Crystal & Space group & Functional & Result \\
\hline
AcCeTl$_2$S$_4$ & P2/m & r2SCAN+rVV10 shifted to the HSE06 gap & refractive index at long wavelengths 2.29; electronic permittivity 5.27; refractive index at 589 nm 2.38; birefringence at long wavelengths 0.006; birefringence at 589 nm 0.008; Abbe number 21 \\
Ag$_3$Y & Pmmn & r2SCAN meta-GGA & colour CIELAB (L*) 81; colour CIELAB (a*) -1; colour CIELAB (b*) 10; colour CIELAB (C*) 10 \\
AlTi$_4$PN$_2$ & P$\bar{6}$m2 & r2SCAN meta-GGA & electrons per atom (filled shells, N 2p) 4.1; band centre from the Fermi level (filled shells, N 2p) -5.51 eV \\
GaRh$_2$Sc$_4$ & R$\bar{3}$m & r2SCAN meta-GGA & electrons per atom (filled shells, Sc 3d) 1.8; band centre from the Fermi level (filled shells, Sc 3d) -1.97 eV; electrons per atom (filled shells, Rh 4d) 8.4; band centre from the Fermi level (filled shells, Rh 4d) -2.80 eV; electrons per atom (filled shells, Ga 4s) 1.3; band centre from the Fermi level (filled shells, Ga 4s) -6.64 eV \\
Mn$_8$TaTi$_3$ & P3m1 & r2SCAN meta-GGA & calculated band gap 0.0 eV \\
NaMgTiCl6 & C2/c & r2SCAN+U shifted to the HSE06 gap & calculated onset above band gap 0.18 eV; onset of direct absorption at 10 per μm 4.61 eV; direct absorption at 589 nm 0.00 per μm; efficiency of an ideal solar cell 0.5 μm thick by direct absorption 2.3 % \\
Hf5Ru4Au & P4/mmm & r2SCAN meta-GGA & absorption of a small sphere in water (400 to 700 nm) 13 μm²/μm³; absorption of a small sphere in water (700 to 1350 nm) 5.3 μm²/μm³ \\
Ni$_8$CoFe$_2$ & C2/m & r2SCAN meta-GGA & volume 11 Å³ per atom \\